Calculated properties

Within LDA on r2SCAN+rVV10 geometries, an unsupported 6-cation-layer (001) slab cleaved from ferroelectric o-ZrO<sub>2</sub> (Pca21) (spontaneous polarization along c, positive termination takes up 1 OH⁻ and negative termination 1 H⁺, both per 27 Å²) (remark: not checked against measurements; rough, as the bare film leaves this phase) is found to have an energy change from the bare film (per pair of charges put on the faces, taking up H2O, negative if favorable) of -2.248 eV. Within HSE06 on r2SCAN+rVV10 geometries, a free-standing (001) film of 6 cation layers cut from polar orthorhombic (Pca21) HfO2 (polar axis c, 1×2 cell, with 1 × (OH⁻ added on the positive face and H⁺ added on the negative face) per 52 Å² cell) (remark: not checked against measurements; includes the effect of the field from its faces' net charge; rough, as the bare film leaves this phase) is found to have an energy change from the bare film (per pair of charges put on the faces, taking up H2O, negative if favorable) of 0.717 eV.